Relaxed structures from a DFT study of S on P's site at the P core of the Lomer edge dislocation in InP (F-43m)

They can include metastable forms and reference structures, such as a clean host or a free molecule. Learned potentials proposed many of the starting structures, and made any amorphous part.

The defect in the dipole's cell (In280P279S, net moment 1 μB), relaxed in r2SCAN:
560
Lattice="20.6708 -20.9767 -2.0937 20.6722 20.9767 2.0832 0 0 16.707" pbc="T T T"
In 20.738 -18.757 0.001
P 22.886 -17.252 -0.004
P 18.766 -17.199 -0.001
In 21.268 -12.771 -0.004
In 25.402 -12.797 -0.006
In 17.211 -12.646 -0.003
In 13.13 -12.455 -0.004
P 23.351 -11.259 -0.006
P 27.558 -11.338 -0.007
P 19.286 -11.203 -0.004
P 11.02 -11.105 -0.004
P 15.23 -11.105 -0.004
In 8.952 -6.923 -0.002
In 13.09 -6.922 -0.004
In 17.183 -6.839 -0.004
In 21.193 -6.745 -0.005
In 25.347 -6.737 -0.007
In 29.576 -6.638 -0.007
In 33.807 -6.636 -0.008
P 11.021 -5.539 -0.003
P 6.934 -5.439 -0.002
P 15.107 -5.439 -0.003
P 19.118 -5.233 -0.005
P 23.226 -5.228 -0.006
P 27.4 -5.176 -0.007
P 35.979 -5.165 -0.009
P 31.692 -5.046 -0.008
In 9.655 -1.232 -0.003
In 12.389 -1.232 -0.003
In 5.749 -0.851 -0.001
In 16.296 -0.851 -0.004
In 1.622 -0.772 0
In 20.425 -0.772 -0.005
In 38.824 -0.752 -0.01
In 24.58 -0.745 -0.006
In 28.796 -0.673 -0.007
In 34.657 -0.612 -0.009
P 34.051 -2.074 2.049
P 20.246 -20.206 2.083
In 23.138 -15.779 2.085
In 19.019 -15.737 2.089
P 25.29 -14.304 2.083
P 21.124 -14.245 2.085
P 17.129 -14.079 2.087
In 19.294 -9.758 2.085
In 23.362 -9.759 2.083
In 27.549 -9.788 2.082
In 11.02 -9.699 2.084
In 15.214 -9.701 2.085
P 8.922 -8.33 2.086
P 13.119 -8.33 2.085
P 17.267 -8.261 2.085
P 25.447 -8.254 2.083
P 21.31 -8.222 2.084
P 29.621 -8.193 2.081
In 11.021 -4.131 2.086
In 7.067 -4.023 2.088
In 14.976 -4.023 2.086
In 18.885 -3.771 2.085
In 22.996 -3.746 2.086
In 27.235 -3.672 2.088
In 36.137 -3.648 2.076
In 31.683 -3.475 2.062
P 9.071 -2.58 2.086
P 12.971 -2.58 2.087
P 5.263 -2.281 2.087
P 16.78 -2.282 2.084
P 20.864 -2.223 2.082
P 25.019 -2.209 2.079
P 38.368 -2.206 2.076
P 29.321 -2.121 2.074
In 8.515 2.01 2.088
In 13.531 2.01 2.086
In 4.234 2.184 2.091
In 17.813 2.184 2.086
In 21.982 2.22 2.087
In 26.067 2.263 2.082
In 37.333 2.263 2.093
In 29.859 2.737 2.071
In 33.51 2.775 2.112
P 11.022 3.216 2.087
P 6.474 3.618 2.088
P 15.571 3.618 2.085
P 19.831 3.725 2.085
P 23.954 3.777 2.085
P 27.774 4.089 2.098
P 35.616 4.078 2.082
P 31.677 4.42 2.051
In 8.947 8.02 2.087
In 13.098 8.02 2.086
In 17.312 8.181 2.085
In 21.445 8.207 2.084
In 25.501 8.329 2.082
In 29.582 8.519 2.079
P 11.022 9.62 2.086
P 15.157 9.64 2.085
P 19.362 9.72 2.085
P 23.427 9.775 2.082
P 27.483 9.871 2.082
In 25.531 14.138 2.082
In 17.363 14.247 2.085
In 21.52 14.234 2.083
P 23.596 15.745 2.083
P 19.487 15.752 2.084
In 31.692 5.793 4.139
In 20.713 -18.761 4.172
P 22.869 -17.257 4.171
P 18.737 -17.209 4.172
In 21.267 -12.771 4.174
In 25.401 -12.797 4.172
In 17.209 -12.647 4.177
In 13.125 -12.464 4.167
P 23.349 -11.26 4.172
P 27.557 -11.338 4.171
P 19.284 -11.204 4.174
P 11.021 -11.105 4.173
P 15.225 -11.11 4.171
In 8.952 -6.924 4.175
In 13.09 -6.923 4.174
In 17.182 -6.84 4.175
In 21.193 -6.744 4.173
In 25.348 -6.738 4.174
In 29.582 -6.633 4.166
In 33.802 -6.632 4.165
P 11.021 -5.539 4.175
P 6.935 -5.44 4.176
P 15.107 -5.44 4.175
P 19.117 -5.234 4.174
P 23.227 -5.229 4.174
P 27.402 -5.177 4.176
P 35.975 -5.161 4.164
P 31.694 -5.032 4.156
In 9.653 -1.228 4.174
In 12.391 -1.228 4.175
In 1.581 -0.768 4.176
In 5.732 -0.849 4.176
In 16.312 -0.849 4.173
In 20.464 -0.768 4.171
In 24.672 -0.734 4.166
In 38.719 -0.734 4.164
In 28.95 -0.646 4.158
In 34.441 -0.647 4.162
P 7.94 0.618 4.175
P 14.104 0.618 4.173
P 3.764 0.738 4.176
P 18.28 0.738 4.171
P 22.47 0.77 4.17
P 26.684 0.833 4.164
P 36.705 0.833 4.166
P 30.57 1.373 4.163
P 32.802 1.361 4.154
In 11.022 4.811 4.176
In 6.662 5.109 4.177
In 15.383 5.109 4.174
In 19.578 5.198 4.174
In 23.697 5.239 4.174
In 27.676 5.517 4.18
In 35.705 5.511 4.174
P 8.924 6.454 4.176
P 13.12 6.454 4.175
P 17.424 6.673 4.174
P 21.591 6.732 4.173
P 25.58 6.904 4.176
P 29.594 7.118 4.163
P 33.792 7.116 4.16
In 11.022 11.183 4.174
In 15.165 11.19 4.174
In 19.35 11.221 4.173
In 23.419 11.22 4.171
In 27.499 11.275 4.171
P 17.264 12.728 4.173
P 25.446 12.717 4.171
P 13.093 12.785 4.173
P 21.403 12.757 4.172
In 19.719 17.231 4.176
In 23.83 17.206 4.173
P 21.851 18.755 4.17
In 33.467 2.754 6.248
P 31.693 4.469 6.25
P 20.239 -20.207 6.26
In 23.131 -15.782 6.259
In 19.008 -15.743 6.26
P 21.115 -14.25 6.259
P 25.286 -14.307 6.259
P 17.117 -14.088 6.261
In 19.294 -9.756 6.262
In 23.362 -9.758 6.26
In 27.551 -9.786 6.257
In 11.022 -9.702 6.263
In 15.21 -9.706 6.262
P 8.924 -8.331 6.263
P 13.119 -8.33 6.262
P 17.264 -8.264 6.262
P 25.448 -8.254 6.262
P 21.311 -8.221 6.261
P 29.623 -8.19 6.255
In 11.021 -4.13 6.263
In 7.066 -4.021 6.263
In 14.977 -4.021 6.262
In 18.892 -3.767 6.26
In 23.009 -3.737 6.259
In 27.254 -3.656 6.258
In 36.13 -3.653 6.256
In 31.687 -3.495 6.254
P 9.072 -2.579 6.262
P 12.971 -2.579 6.263
P 5.259 -2.281 6.264
P 16.784 -2.281 6.261
P 20.873 -2.221 6.259
P 25.038 -2.203 6.257
P 38.348 -2.202 6.254
P 29.355 -2.107 6.254
P 34.026 -2.107 6.253
In 8.509 2.009 6.264
In 13.537 2.009 6.262
In 4.22 2.182 6.265
In 17.825 2.182 6.26
In 22.004 2.215 6.259
In 26.096 2.251 6.257
In 37.293 2.253 6.257
In 29.917 2.755 6.253
P 11.022 3.214 6.263
P 6.465 3.615 6.264
P 15.579 3.615 6.262
P 19.847 3.72 6.26
P 23.979 3.768 6.259
P 27.808 4.067 6.258
P 35.577 4.065 6.254
In 8.947 8.02 6.264
In 13.098 8.02 6.263
In 17.313 8.181 6.262
In 21.447 8.207 6.262
In 25.501 8.334 6.264
In 29.589 8.513 6.252
P 11.022 9.62 6.263
P 15.157 9.64 6.262
P 19.363 9.72 6.262
P 23.427 9.777 6.262
P 27.489 9.867 6.257
In 25.532 14.137 6.26
In 17.36 14.249 6.26
In 21.52 14.234 6.261
P 23.596 15.744 6.261
P 19.486 15.751 6.264
In 20.713 -18.761 8.348
P 22.869 -17.257 8.347
P 18.737 -17.209 8.348
In 21.266 -12.773 8.346
In 25.403 -12.796 8.346
In 17.209 -12.648 8.346
P 23.349 -11.262 8.346
P 27.558 -11.337 8.346
P 19.284 -11.205 8.347
In 17.184 -6.839 8.348
In 21.197 -6.741 8.348
In 25.354 -6.73 8.347
In 29.581 -6.638 8.346
In 33.803 -6.637 8.345
P 19.12 -5.232 8.348
P 23.232 -5.223 8.348
P 27.41 -5.168 8.346
P 35.973 -5.165 8.345
P 31.692 -5.044 8.346
In 16.315 -0.848 8.349
In 20.469 -0.767 8.348
In 24.678 -0.733 8.347
In 38.71 -0.732 8.344
In 28.959 -0.644 8.346
In 34.424 -0.641 8.345
P 14.105 0.618 8.35
P 18.284 0.737 8.348
P 22.476 0.769 8.348
P 26.692 0.83 8.347
P 36.695 0.83 8.344
P 30.575 1.377 8.346
P 32.808 1.378 8.345
In 15.386 5.108 8.35
In 19.585 5.195 8.349
In 23.707 5.233 8.348
In 27.694 5.5 8.346
In 35.689 5.499 8.345
In 31.693 5.817 8.345
P 17.429 6.671 8.35
P 21.599 6.728 8.348
P 25.595 6.892 8.347
P 29.588 7.127 8.346
P 33.797 7.127 8.345
In 15.164 11.193 8.349
In 19.349 11.223 8.349
In 23.417 11.225 8.348
In 27.504 11.271 8.347
P 17.262 12.731 8.349
P 25.45 12.713 8.348
P 13.092 12.789 8.348
In 19.707 17.241 8.349
In 23.824 17.209 8.348
P 21.842 18.756 8.348
In 13.125 -12.465 8.357
P 11.021 -11.105 8.352
P 15.225 -11.111 8.352
In 8.952 -6.923 8.351
In 13.09 -6.923 8.35
P 11.021 -5.539 8.351
P 6.934 -5.439 8.351
P 15.108 -5.439 8.35
In 9.653 -1.227 8.351
In 12.391 -1.227 8.351
In 1.576 -0.767 8.353
In 5.73 -0.849 8.352
P 7.939 0.618 8.352
P 3.76 0.737 8.353
In 11.023 4.81 8.351
In 6.659 5.108 8.352
P 8.923 6.452 8.351
P 13.122 6.453 8.351
In 11.022 11.184 8.35
P 21.4 12.76 8.35
P 20.246 -20.206 10.437
In 23.138 -15.779 10.433
In 19.019 -15.737 10.431
P 25.291 -14.305 10.434
P 21.124 -14.246 10.434
P 17.129 -14.08 10.435
In 19.294 -9.758 10.435
In 23.362 -9.759 10.434
In 27.551 -9.787 10.435
In 11.02 -9.7 10.44
In 15.214 -9.701 10.437
P 8.922 -8.33 10.44
P 13.119 -8.33 10.438
P 17.268 -8.261 10.437
P 25.448 -8.255 10.432
P 21.311 -8.222 10.434
P 29.623 -8.19 10.436
In 11.021 -4.13 10.439
In 7.066 -4.021 10.439
In 14.978 -4.021 10.438
In 18.892 -3.768 10.436
In 23.009 -3.738 10.436
In 27.254 -3.656 10.435
In 36.13 -3.653 10.434
In 31.687 -3.495 10.437
P 9.072 -2.579 10.439
P 12.971 -2.579 10.439
P 5.259 -2.281 10.441
P 16.784 -2.281 10.437
P 20.873 -2.221 10.437
P 25.038 -2.203 10.437
P 38.348 -2.202 10.434
P 29.355 -2.107 10.438
P 34.026 -2.107 10.436
In 8.509 2.009 10.44
In 13.537 2.009 10.438
In 4.221 2.182 10.441
In 17.825 2.182 10.437
In 22.004 2.215 10.437
In 26.096 2.251 10.438
In 37.293 2.253 10.43
In 29.917 2.755 10.439
In 33.467 2.754 10.443
P 11.022 3.213 10.439
P 6.465 3.615 10.44
P 15.579 3.615 10.438
P 19.847 3.72 10.437
P 23.979 3.768 10.437
P 27.808 4.067 10.435
P 35.577 4.065 10.435
P 31.693 4.469 10.441
In 8.947 8.02 10.439
In 13.098 8.021 10.438
In 17.312 8.181 10.436
In 21.446 8.207 10.434
In 25.501 8.333 10.43
In 29.589 8.513 10.44
P 11.022 9.621 10.439
P 15.157 9.642 10.438
P 19.363 9.72 10.436
P 23.427 9.776 10.433
P 27.489 9.866 10.437
In 25.531 14.138 10.434
In 17.36 14.249 10.438
In 21.517 14.238 10.437
P 23.595 15.745 10.436
P 19.482 15.756 10.437
In 20.738 -18.757 12.519
P 22.887 -17.252 12.523
P 18.766 -17.199 12.522
In 21.268 -12.771 12.524
In 25.403 -12.797 12.523
In 17.211 -12.646 12.525
In 13.13 -12.456 12.527
P 23.351 -11.26 12.523
P 27.558 -11.338 12.523
P 19.286 -11.204 12.525
P 11.02 -11.105 12.528
P 15.23 -11.106 12.526
In 8.952 -6.923 12.528
In 13.09 -6.922 12.526
In 17.183 -6.839 12.525
In 21.193 -6.745 12.523
In 25.348 -6.738 12.52
In 29.582 -6.634 12.526
In 33.802 -6.632 12.526
P 11.021 -5.539 12.527
P 6.934 -5.44 12.527
P 15.108 -5.44 12.526
P 19.118 -5.233 12.524
P 23.227 -5.229 12.521
P 27.402 -5.177 12.517
P 35.975 -5.161 12.525
P 31.694 -5.033 12.535
In 9.653 -1.228 12.527
In 12.391 -1.228 12.527
In 1.582 -0.768 12.531
In 5.732 -0.849 12.529
In 16.312 -0.849 12.526
In 20.464 -0.768 12.526
In 24.672 -0.734 12.529
In 38.719 -0.734 12.524
In 28.95 -0.646 12.535
In 34.441 -0.647 12.528
P 7.94 0.618 12.529
P 14.104 0.618 12.527
P 3.764 0.738 12.53
P 18.28 0.738 12.526
P 22.47 0.77 12.526
P 26.684 0.833 12.53
P 36.705 0.833 12.522
P 30.57 1.373 12.529
P 32.802 1.361 12.537
In 11.023 4.811 12.526
In 6.662 5.109 12.527
In 15.383 5.109 12.525
In 19.578 5.198 12.523
In 23.697 5.239 12.522
In 27.676 5.516 12.513
In 35.705 5.511 12.516
P 8.925 6.454 12.527
P 13.12 6.454 12.526
P 17.424 6.673 12.525
P 21.59 6.732 12.523
P 25.58 6.904 12.517
P 29.594 7.117 12.53
P 33.792 7.116 12.53
In 11.022 11.184 12.528
In 15.164 11.192 12.527
In 19.349 11.222 12.525
In 23.418 11.22 12.523
In 27.499 11.275 12.522
P 17.263 12.73 12.527
P 25.446 12.716 12.522
P 13.092 12.788 12.53
P 21.402 12.757 12.523
In 19.707 17.241 12.525
In 23.824 17.209 12.524
P 21.843 18.756 12.525
In 31.692 5.792 12.553
P 20.305 -20.2 14.614
In 23.14 -15.779 14.613
In 19.02 -15.736 14.614
P 25.292 -14.304 14.612
P 21.125 -14.245 14.613
P 17.129 -14.08 14.615
In 19.295 -9.757 14.614
In 23.362 -9.759 14.612
In 27.549 -9.788 14.611
In 11.021 -9.699 14.616
In 15.215 -9.7 14.615
P 8.922 -8.33 14.616
P 13.119 -8.329 14.615
P 17.268 -8.26 14.614
P 25.448 -8.254 14.611
P 21.311 -8.221 14.612
P 29.621 -8.193 14.611
In 11.021 -4.13 14.615
In 7.067 -4.023 14.615
In 14.976 -4.023 14.614
In 18.886 -3.771 14.612
In 22.996 -3.746 14.609
In 27.235 -3.672 14.605
In 36.137 -3.648 14.613
In 31.683 -3.475 14.629
P 9.071 -2.58 14.615
P 12.971 -2.58 14.615
P 5.263 -2.281 14.618
P 16.78 -2.281 14.615
P 20.864 -2.223 14.615
P 25.019 -2.21 14.615
P 38.368 -2.206 14.612
P 29.321 -2.121 14.619
P 34.051 -2.074 14.641
In 8.515 2.01 14.615
In 13.531 2.01 14.614
In 4.234 2.184 14.616
In 17.813 2.184 14.611
In 21.982 2.22 14.608
In 26.067 2.263 14.613
In 37.333 2.263 14.595
In 29.859 2.737 14.621
In 33.51 2.774 14.579
P 11.022 3.216 14.615
P 6.474 3.617 14.616
P 15.571 3.618 14.614
P 19.83 3.725 14.612
P 23.953 3.776 14.611
P 27.774 4.089 14.595
P 35.616 4.078 14.608
P 31.677 4.42 14.64
In 8.947 8.02 14.616
In 13.097 8.02 14.615
In 17.312 8.181 14.614
In 21.445 8.207 14.612
In 25.501 8.329 14.612
In 29.582 8.518 14.613
P 11.022 9.62 14.616
P 15.157 9.641 14.615
P 19.362 9.72 14.613
P 23.427 9.775 14.612
P 27.483 9.871 14.612
In 25.531 14.137 14.611
In 17.36 14.249 14.616
In 21.52 14.233 14.611
P 19.486 15.75 14.61
P 23.595 15.744 14.611
P 7.95 0.62 16.705
P 14.095 0.62 16.703
P 3.789 0.741 16.707
P 18.257 0.74 16.702
P 22.414 0.775 16.701
P 26.559 0.824 16.701
P 36.862 0.837 16.697
P 30.238 1.361 16.699
S 33.109 1.386 16.699
In 11.022 4.811 16.704
In 6.663 5.109 16.706
In 15.382 5.109 16.703
In 19.576 5.198 16.702
In 23.695 5.241 16.701
In 27.681 5.499 16.7
In 35.702 5.512 16.698
In 31.692 5.817 16.699
P 8.925 6.454 16.705
P 13.119 6.454 16.704
P 17.423 6.673 16.703
P 21.589 6.733 16.702
P 25.586 6.897 16.7
P 29.583 7.121 16.7
P 33.797 7.125 16.699
In 11.022 11.182 16.705
In 15.165 11.19 16.704
In 19.35 11.221 16.702
In 23.418 11.22 16.701
In 27.498 11.276 16.7
P 17.264 12.728 16.703
P 25.445 12.717 16.7
P 13.093 12.785 16.704
P 21.402 12.757 16.701
In 19.719 17.231 16.698
In 23.83 17.206 16.7
P 21.851 18.755 16.703
